| formula | space group | theory | remark | energy of mixing from Zr2N2O and Ti2N2O in the I4/mmm structure [meV/atom] |
|---|---|---|---|---|
| ZrTiN$_{2}$O | Fmm2 | HISS | doubtful: it includes the strain energy of another functional's geometry | 35.17 |